Compound; Symmetry; Method; Remark; ΔH_mix relative to Li4OBr2 (I4/mmm) and Li4OCl2 (I4/mmm) [meV per atom]
orthorhombic ordered Li4OBr1.5Cl0.5; Amm2; LAK; doubtful: it includes the strain energy of another functional's geometry; 3.781